{"compound": "F_C in a stack of (001)-oriented m-HfO2 between (001)-oriented Ti3AlC electrodes", "system": "2.1 Å into the electrode, measured from interface 1, bonded to 6×Ti, 7.5×10¹³/cm²", "method": "LAK", "remark": "one site in one model; includes a wider rearrangement of the stack; only its sign was checked against measurements", "electron barrier shift (positive for an increase in effective work function) [eV]": 0.06}
{"compound": "interstitial H in a TiN(001)/m-HfO2(010)/TiN(001) stack with an excess of 7.5 O per nm²", "system": "2.1 angstrom from the electrode's outer atomic plane at interface no. 1, 9.4×10¹³ per square centimetre", "method": "DFT-r2SCAN", "remark": "one site in one model; only its sign was checked against measurements", "electron barrier shift (positive for an increase in effective work function) [eV]": -0.01}